Computed values

Task: estimate the CCSD(T)//ωB97X-D3(BJ) result for the gas-phase dissociative ionization e⁻ + GaEt3 → GaEt2 + C2H5⁺ + 2 e⁻ (remark: not checked against measurements).
Answer: thermochemical threshold energy at 0 K 11.15 eV

Q: What does transition-state theory with Eckart tunneling on PBE0-D3(BJ)//ωB97X-D3(BJ) give for the gas-phase ligand exchange TiCpCl3 + AlH3 → TiHCpCl2 + AlH2Cl (remark: not checked against measurements; in ωB97M-V at 300 °C it's limited by collisions, so only an upper bound; overstated, as the saddle lies below the reactants)?
A: The log10 of the rate constant in cm³ molecule⁻¹ s⁻¹ (100 °C, high-pressure limit) is -9.4, the log10 of the rate constant in cm³ molecule⁻¹ s⁻¹ (200 °C, high-pressure limit) is -9.3, the log10 of the rate constant in cm³ molecule⁻¹ s⁻¹ (300 °C, high-pressure limit) is -9.3 and the log10 of the rate constant in cm³ molecule⁻¹ s⁻¹ (400 °C, high-pressure limit) is -9.5.

Task: estimate the ωB97X-D3(BJ) result for gaseous Si(tBu)Cl3⁻ (doublet, anion of: (tert-butyl)trichlorosilane).
Answer: Hirshfeld charge on the Si atom 0.19 e, Hirshfeld charge on the tert-butyl ligand -0.31 e, least positive Hirshfeld charge on one Cl atom -0.33 e, most positive Hirshfeld charge on one Cl atom -0.22 e, Hirshfeld spin population on the Si atom 0.53 and Hirshfeld spin population on the tert-butyl ligand 0.07

Task: estimate the HSE06 result for Au on Si's site next to interstitial F in diamond cubic Si in Fd-3m (charge 0, spin 1, about Cs symmetry, nucleus: Au with 5 Si at 2.41 to 2.96 Å and 1 F at 2.50 Å, part of the defect, 2.41 Å from the atom with the most spin) (remark: the ground state is unsure).
Answer: net spin on the atom (in its Voronoi cell) 0.265 electrons, net s spin on the atom (in its PAW sphere) -0.016 electrons, net p spin on the atom (in its PAW sphere) 0.142 electrons and net d spin on the atom (in its PAW sphere) 0.058 electrons